Within DFT (LDA), SrCaNBr in P63mc is found to have a mean electronic relative permittivity of 5.136, a long-wavelength refractive index (mean over directions) of 2.266 and a birefringence (extraordinary less ordinary index) of -0.049.
Within PBEsol+D3(BJ), rhombohedral AuAlS2 in R-3m, no. 166 is found to have a mean electronic relative permittivity of 8.024, a long-wavelength refractive index (mean over directions) of 2.833 and a birefringence (extraordinary less ordinary index) of 0.388.
Within DFT (r2SCAN), cubic Fr2YInI6 in Fm-3m, no. 225 is found to have a mean electronic relative permittivity of 3.873, a long-wavelength refractive index (mean over directions) of 1.968 and a birefringence (extraordinary less ordinary index) of 0.000.
CuAlSeS in Cc was studied in DFT-PBEsol, where its mean electronic relative permittivity equals 7.594 and its long-wavelength refractive index (mean over directions) equals 2.756.
Within DFT-PBEsol, orthorhombic Sr2MgSb2 in Cmc2_1, no. 36 (remark: doubtful) is found to have a mean electronic relative permittivity of 10.05, a mean lattice thermal conductivity at 300 K of 1.747 W/(m K), a mean lattice thermal conductivity at 300 K with a single isotope of each element of 1.755 W/(m K) and a long-wavelength refractive index (mean over directions) of 3.171.
Within DFT-PBEsol, cubic KBaP in F-43m, no. 216 (remark: doubtful) is found to have a mean electronic relative permittivity of 6.180 and a long-wavelength refractive index (mean over directions) of 2.486.
monoclinic KLaTi2O6 in C2/m, no. 12 was studied in r2SCAN+D3(BJ), where its mean electronic relative permittivity equals 3.489 and its long-wavelength refractive index (mean over directions) equals 1.868.
Within DFT (LDA), cubic NaZnIrH6 in F-43m, no. 216 is found to have a mean electronic relative permittivity of 5.784, a long-wavelength refractive index (mean over directions) of 2.405 and a birefringence (extraordinary less ordinary index) of 0.000.
rhombohedral ScSbS3 in R3c, no. 161 was studied in r2SCAN+D3(BJ)-ATM, where its mean electronic relative permittivity equals 8.363 and its long-wavelength refractive index (mean over directions) equals 2.892.
KNaSbH in P3m1 was studied in SOGGA (remark: doubtful), where its mean electronic relative permittivity equals 6.262 and its long-wavelength refractive index (mean over directions) equals 2.502.
Within DFT-PBEsol, cubic Na2LiSb in F-43m, no. 216 (remark: doubtful) is found to have a mean electronic relative permittivity of 9.650 and a long-wavelength refractive index (mean over directions) of 3.106.
trigonal Cs2LiAlH6 in P-3m1, no. 164 was studied in DFT (LDA), where its mean electronic relative permittivity equals 3.573, its long-wavelength refractive index (mean over directions) equals 1.890 and its birefringence (extraordinary less ordinary index) equals 0.012.
NaGaGeSe4 in I-4 was studied in DFT-PBEsol, where its mean electronic relative permittivity equals 6.127, its long-wavelength refractive index (mean over directions) equals 2.475 and its birefringence (extraordinary less ordinary index) equals -0.034.
rhombohedral Ti2Pt2GePb in R3m, no. 160 was studied in EV93 (remark: doubtful), where its mean electronic relative permittivity equals 21.57 and its long-wavelength refractive index (mean over directions) equals 4.644.
Within AK13, rhombohedral Ca2TeI2 in R-3m, no. 166 is found to have a mean electronic relative permittivity of 3.860, a long-wavelength refractive index (mean over directions) of 1.965 and a birefringence (extraordinary less ordinary index) of -0.104.
orthorhombic CaBiO2I in Cmcm, no. 63 was studied in DFT-PBEsol, where its mean electronic relative permittivity equals 5.392 and its long-wavelength refractive index (mean over directions) equals 2.322.
Within AM05, trigonal RbMgSbI6 in P312, no. 149 is found to have a mean electronic relative permittivity of 4.227, a long-wavelength refractive index (mean over directions) of 2.056 and a birefringence (extraordinary less ordinary index) of -0.309.
Within DFT (LDA), rhombohedral Pb2SeBr2 in R-3m, no. 166 (remark: doubtful) is found to have a mean electronic relative permittivity of 8.592 and a long-wavelength refractive index (mean over directions) of 2.931.
Ba4N2FCl in R-3m was studied in DFT-PBEsol (remark: doubtful), where its mean electronic relative permittivity equals 5.339 and its long-wavelength refractive index (mean over directions) equals 2.311.
Within N12, rhombohedral Cs3Rb2AgSb2 in R-3m, no. 166 (remark: doubtful) is found to have a mean electronic relative permittivity of 7.624 and a long-wavelength refractive index (mean over directions) of 2.761.
Within DFT (r2SCAN), triclinic Zn4Si3GeN8 in P1, no. 1 is found to have a mean electronic relative permittivity of 4.943 and a long-wavelength refractive index (mean over directions) of 2.223.
Within DFT-PBEsol, triclinic CdAgScTe3 in P1, no. 1 (remark: doubtful) is found to have a mean electronic relative permittivity of 8.922 and a long-wavelength refractive index (mean over directions) of 2.987.
rhombohedral InGaY2N4 in R3m, no. 160 was studied in DFT-PBEsol (remark: doubtful), where its mean electronic relative permittivity equals 7.760 and its long-wavelength refractive index (mean over directions) equals 2.786.
Within DFT-PBEsol, Ca2PtSe in P4/mmm (remark: doubtful) is found to have a mean electronic relative permittivity of 10.06, a mean lattice thermal conductivity at 300 K of 3.393 W/(m K), a lattice thermal conductivity across the c axis at 300 K of 3.453 W/(m K), a lattice thermal conductivity along the c axis at 300 K of 3.274 W/(m K), a mean lattice thermal conductivity at 300 K with a single isotope of each element of 3.457 W/(m K) and a long-wavelength refractive index (mean over directions) of 3.172.